Calculated properties

formula & functional & remark & Cl–V pair migration energy along [1$\bar{1}$00] (Ru sites) [eV] & Cl–V pair migration energy along [11$\bar{2}$$\bar{6}$] (Ru sites) [eV] & chlorine interstitial or interstitialcy migration barrier in the [1$\bar{1}$00] direction [eV] & chlorine interstitial or interstitialcy migration barrier in the [11$\bar{2}$$\bar{6}$] direction [eV] \\
\hline
Cl diffusion along the [1$\bar{1}$00] symmetric tilt boundary with a (11$\bar{2}$1) boundary plane in hcp Ru & RPBE & the same calculation in r2SCAN missed its lab check & 2.10 & 2.24 & 0.81 & 0.92 \\